First-principles data

Formula  Space group  Method  Cell volume per atom [Å³/atom]
SnGeSi4N8  #6  DFT-PBEsol  11.7